With r²SCAN+rVV10, we obtain for the reaction Ru(tmm)(CO)3 → C7H5O3Ru* + H* (by C-H scission, on the surface's metal atoms; Ru(tmm)(CO)3 = tricarbonyl(trimethylenemethane)ruthenium) at a full inhibitor layer of (dimethylamino)trimethylsilane (bound by SiMe3(NMe2) → SiC3H9* + C2H6N*; 1.1 per nm²) on ruthenium (0001) surface with an ordered (2×2) oxygen adlayer in hcp hollows at 1/4 monolayer coverage (A = 1.76 nm² per cell) (remark: not checked against measurements; the inhibitors move aside, over an unknown barrier) a transition-state energy (relative to the separated reactants) of -1.40 eV, an activation barrier (from the adsorbed state) of 0.80 eV and a shift of the transition-state energy by the inhibitor (inhibited less uninhibited surface, each at its best site) of 0.72 eV. With rev-vdW-DF2//r²SCAN+rVV10, we obtain for the reaction [C4H9S]* + Hf(MeCp)2Me2 → Me* + [C4H9S]Hf(MeCp)2Me (Hf(MeCp)2Me2 = dimethylbis(methylcyclopentadienyl)hafnium) at a full inhibitor layer of butanethiol (bound by BuSH → C4H9S* + ½ H2; 6.1 per nm²), less one molecule per cell, on bare Cu(111) surface (A = 1.48 nm² per cell) (remark: not checked against measurements; an inhibitor lifts off the surface, over an unknown barrier; from a constrained structure, not a true saddle) a transition-state energy (relative to the separated reactants) of 3.53 eV and an activation barrier (from the adsorbed state) of 4.08 eV. With ωB97M-V//r²SCAN+rVV10, we obtain for the reaction O-H* + MoOCl4 → O-MoOCl3* + HCl on a-InGaZnO4 slab with 6.9 surface OH per nm² (A = 1.16 nm² per cell) (remark: r2SCAN+rVV10 missed its lab check on barriers; a higher saddle may lie on the way; an unconfirmed saddle; one patch of a glass that a learned potential made; the slab has a lower form) a transition-state energy (relative to the separated reactants) of -0.78 eV. With optB88-vdW//r²SCAN+rVV10, we obtain for the reaction [CH3O3S]* + Ru(tmm)(CO)3 → [CH3O3S]Ru(tmm)(CO)2* + CO (Ru(tmm)(CO)3 = tricarbonyl(trimethylenemethane)ruthenium) at a full inhibitor layer of methanesulfonic acid (bound by MeSO3H → CH3SO3* + ½ H2; 5.6 per nm²), less one molecule per cell, on clean (100)-oriented TiN surface (A = 1.78 nm² per cell) (remark: not checked against measurements; from a constrained structure, not a true saddle; its electronic state is in doubt) a transition-state energy (relative to the separated reactants) of 1.02 eV and an activation barrier (from the adsorbed state) of 1.99 eV. Calculations on the reaction O-H* + Hf(NMe2)4 → O-Hf(NMe2)3* + HNMe2 (Hf(NMe2)4 = tetrakis(dimethylamido)hafnium) at a full inhibitor layer of butanethiol (bound by BuSH + OH* → C4H9S* + H2O; 3.8 per nm²), less one molecule per cell, on model ruthenium native oxide, disordered RuO2 on Ru(0001), OH density 3.8 per nm² (A = 1.57 nm² per cell) with rev-vdW-DF2//r²SCAN+rVV10 (remark: not checked against measurements; an unconfirmed saddle; its electronic state is in doubt; one patch of a glass that a learned potential made; the reference layer relaxed to a lower form) yield a transition-state energy (relative to the separated reactants) of 0.24 eV and a shift of the transition-state energy by the inhibitor (inhibited less uninhibited surface, each at its best site) of 3.04 eV. Calculations on the reaction O-H* + Hf(NMe2)4 → O-Hf(NMe2)3* + HNMe2 (Hf(NMe2)4 = tetrakis(dimethylamido)hafnium) at a full inhibitor layer of (dimethylamino)dimethyl(octyl)silane (bound by SiMe2(nOct)(NMe2) + H* → SiC10H23* + C2H7N; 2.8 per nm²), less one molecule per cell, on amorphous SiO2 with 4.1 OH per nm² (1.45 nm² cell) with ωB97M-V//r²SCAN+rVV10 (remark: not checked against measurements; one patch of a glass that a learned potential made; the reference layer relaxed to a lower form; the slab has a lower form) yield a transition-state energy (relative to the separated reactants) of -0.38 eV, an activation barrier (from the adsorbed state) of 0.61 eV, a reaction energy (from the separated reactants to the adsorbed products) of -1.71 eV and a reaction energy (from the separated reactants to the separated products) of -1.08 eV. Calculations on the reaction [C4H9S]* + Ru(tmm)(CO)3 → [C4H9S]Ru(tmm)(CO)2* + CO (Ru(tmm)(CO)3 = tricarbonyl(trimethylenemethane)ruthenium) at a full inhibitor layer of butanethiol (bound by BuSH → C4H9S* + H*; 4.4 per nm²) on clean NiSi(010) facet (space group No. 62 in the Pnma setting, shortest lattice vector b) (A = 1.13 nm² per cell) with rev-vdW-DF2//r²SCAN+rVV10 (remark: not checked against measurements; a higher saddle may lie on the way; from a constrained structure, not a true saddle; the slab has a lower form) yield a transition-state energy (relative to the separated reactants) of 2.45 eV and an activation barrier (from the adsorbed state) of 2.93 eV. With rev-vdW-DF2//r²SCAN+rVV10, we obtain for the reaction O-H* + MoO2Cl2 → O-MoO2Cl* + HCl at a full inhibitor layer of aniline (bound by aniline + OH* → C6H6N* + H2O; 3.6 per nm²), less one molecule per cell, on wz-CoO(0001) with 5.7 bridging OH nm⁻², as a model of the native oxide on cobalt (A = 1.40 nm² per cell) (remark: not checked against measurements; the reference layer relaxed to a lower form; this method nearly closes the oxide's gap) a transition-state energy (relative to the separated reactants) of -0.74 eV, an activation barrier (from the adsorbed state) of 1.26 eV, a shift of the transition-state energy by the inhibitor (inhibited less uninhibited surface, each at its best site) of 0.52 eV, a reaction energy (from the separated reactants to the adsorbed products) of -0.95 eV and a reaction energy (from the separated reactants to the separated products) of -0.50 eV. Calculations on the reaction Al(iBu)3 → Al(iBu)2* + iBu* (Al(iBu)3 = triisobutylaluminium) at a full inhibitor layer of butanethiol (bound by BuSH → C4H9S* + ½ H2; 6.1 per nm²) on bare W(110) (1.48 nm² cell) with optB88-vdW//r²SCAN+rVV10 (remark: not checked against measurements; from a constrained structure, not a true saddle) yield a transition-state energy (relative to the separated reactants) of 11.00 eV, an activation barrier (from the adsorbed state) of 11.77 eV and a shift of the transition-state energy by the inhibitor (inhibited less uninhibited surface, each at its best site) of 13.56 eV. Calculations on the reaction O-H* + HfCpCl3 → O-Hf(C5H5)Cl2* + HCl (HfCpCl3 = trichloro(cyclopentadienyl)hafnium) at a full inhibitor layer of acetylacetone (enol) (bound by Hacac + OH* → C5H7O2* + H2O; 3.3 per nm²) on a-HfO2 slab with 6.7 surface OH per nm² (A = 1.19 nm² per cell) with optB88-vdW//r²SCAN+rVV10 (remark: not checked against measurements; a surface atom is drawn up, over an unknown barrier; an unconfirmed saddle; one patch of a glass that a learned potential made) yield a transition-state energy (relative to the separated reactants) of 1.11 eV and a shift of the transition-state energy by the inhibitor (inhibited less uninhibited surface, each at its best site) of 2.30 eV. Calculations on the reaction O-[C4H12NSi]* + Hf(NMe2)4 → O-Hf(NMe2)3* + [C4H12NSi]NMe2 (Hf(NMe2)4 = tetrakis(dimethylamido)hafnium) at a full inhibitor layer of bis(dimethylamino)dimethylsilane (bound by SiMe2(NMe2)2 + H* → SiC4H12N* + C2H7N; 2.0 per nm²), less one molecule per cell, on amorphous MoO3 slab with a surface OH density of 4.1 per nm², modeling the native oxide on molybdenum (A = 1.46 nm² per cell) with HSE06-D3(BJ)//r²SCAN+rVV10 (remark: not checked against measurements; a structure isn't fully relaxed; from a constrained structure, not a true saddle; its electronic state is in doubt; may be too low, as electrons probably enter the slab's coarsely sampled conduction band; one patch of a glass that a learned potential made) yield a transition-state energy (relative to the separated reactants) of 0.28 eV and an activation barrier (from the adsorbed state) of 2.24 eV. With r²SCAN+rVV10, we obtain for the reaction Mo(CO)2(NO)* + H2 → Mo(CO)(NO)(H2)* + CO on amorphous WO3 with 4.1 OH per nm² (a model of tungsten's native oxide), carrying the product of O-H* + Mo(MeCp)(CO)2(NO) → O-Mo(CO)2(NO)* + MeCpH (1.46 nm² cell) (remark: not checked against measurements; an approximate top, which may be no true saddle; one patch of a glass that a learned potential made; the precursor's own reaction is doubtful) a transition-state energy (relative to the separated reactants) of 1.21 eV.